α-cristobalite SiO2(101) surface with 4.9 NH2/nm², band of the scissor of NH2 bonded to Si (the lower in wavenumber of 2 such; 4 modes per cell), in-plane cell area of 1.6 nm² by rev-vdW-DF2 (remark: not checked against measurements; one of several forms of this termination) -> infrared intensity (per cell, field normal to the surface) 89 km/mol
Ge(100)-(2×1) surface made up of H–Ge–Ge–OH dimers with all OH groups on one side of the row, band of the antisymmetric deformation of CH3 bonded to N (mixed with the antisymmetric deformation of CH3 bonded to C; scissor of CH2 bonded to C and N; 6 modes per cell) at the reacting site after the step O-H* + Hf(NEtMe)4 → O-Hf(NEtMe)3* + HNEtMe, in-plane cell area of 1.3 nm² by rev-vdW-DF2 (remark: not checked against measurements; the product may have lower forms) -> infrared intensity (per cell, field normal to the surface) 11 km/mol
pristine β-Si3N4(0001), band of the antisymmetric C-H stretch of CH3 bonded to C (6 modes per cell) at the reacting site after the step Hf(NEtMe)4 → Hf(NEtMe)3* + NEtMe*, in-plane cell area of 1.5 nm² by rev-vdW-DF2 (remark: not checked against measurements; the product may have lower forms) -> infrared intensity (per cell, field normal to the surface) 15 km/mol
CH3-functionalized Si(111) surface with one group bonded to each top-layer Si, band of the symmetric C-H stretch of CH3 bonded to Si (9 modes per cell), in-plane cell area of 1.2 nm² by PBEsol (remark: not checked against measurements) -> infrared intensity (per cell, field normal to the surface) 25 km/mol
hydroxylated monoclinic HfO2(-111) slab carrying 2.3 bridging and 2.3 terminal OH groups per square nanometer, band of the O-H stretch of weakly hydrogen-bonded OH bonded to Hf (one mode per cell) at the reacting site after the step Mo(CO)6 → Mo(CO)5* + CO, in-plane cell area of 1.3 nm² by r²SCAN+rVV10 (remark: not checked against measurements; the product may have lower forms) -> infrared intensity (per cell, field normal to the surface) 9.1 km/mol
OH-terminated α-Al2O3(0001) with 15.3 bridging OH nm⁻², band of the Al-O stretch of OH bonded to two Al (one mode per cell) at the reacting site after the step O-H* + MoCl5 → O-MoCl4* + HCl, in-plane cell area of 1.4 nm² by r²SCAN+rVV10 (remark: not checked against measurements; the product may have lower forms; less sure, as it couples to atoms that were held) -> infrared intensity (per cell, field normal to the surface) 4.3 km/mol